DFT results

LaScC (space group Pmmn, no. 59), neutral N_i, 36-atom supercell / r2SCAN / largest shift of a host atom 0.315 Å
CaMg3Zn8 (space group Cm, no. 8), neutral Vac_Zn (site 3 of 4), 36-atom supercell / HSE06 / density of states within about 0.4 eV of the Fermi level 0.261 states/eV per atom
Ru2NiAg (space group Cmmm, no. 65), In_Ru, 1 of 18 replaced / PBEsol / substitution energy -1.2 eV
Tl2Cu2GeTe4(110) surface (space group Fmm2, no. 42), thickness t = 12.4 Å / PBEsol / surface energy 0.2 J/m2
Hf3TaSb4 (space group R3, no. 146) / HISS (remark: doubtful) / energy of mixing from HfSb and TaSb in the P213 structure -16.48 meV/atom
molybdenum monoboride, (100)-oriented film, approx. thickness 8 Å, Ta instead of the outermost Mo / HSE06 / calculated band gap 0.0 eV
InGaAl4As6 (space group Cm, no. 8) / r2SCAN-L / hole mass (harmonic mean over directions) 0.221 m_e
Rb3CoH6 (space group Fm-3m), (110) surface, 6.0 Å film / HISS+SOC / calculated band gap 3.4 eV
La2AgGa2 (space group P4/mbm) / PET-OMAD-S (machine-learned potential) / lowest optical phonon at the zone centre (negative if imaginary) 37.44 cm⁻¹
YSc2O4 (space group Cmcm, no. 63), P_O (next to 2 Sc and 2 Y), 1 of 24 replaced / HSE06 / density of states within about 0.4 eV of the Fermi level 0.113 states/eV per atom
Rb2Cu2ZrS4 (space group C2/m) / SevenNet-l3i5 (machine-learned potential) / bulk modulus 44 GPa
Ca2SnO4 (space group Pbam), As substituting for O (4-fold site), 1 in 16 / r2SCAN+rVV10 / net spin moment of the cell 1 μB / largest spin moment on one atom 0.482 μB
RuRh2Ga3 (space group P4/mmm, no. 123) / PBEsol / density of states within about 0.2 eV of the Fermi level 0.293 states/eV per atom / shear modulus (Hill average) 95.06 GPa / Young's modulus (Hill average) 249.0 GPa / elastic constant C11 342.3 GPa / elastic constant C12 157.7 GPa / elastic constant C13 154.1 GPa
Nb6WPt (space group I4/mmm, no. 139), neutral Vac_Nb (14-fold site), 32-atom cell, μi = μi(pure element) / PET-MAD-S 1.6 (machine-learned potential) / formation energy 2.3 eV
RhPdAs (space group P-62m) / r2SCAN+D3(BJ) / volume 15 Å³/atom
SnGe9 (space group Cm, no. 8), P_Ge (site 4 of 5), 1 of 27 replaced / WC (remark: doubtful: it includes the strain energy of another functional's geometry) / substitution energy 0.5 eV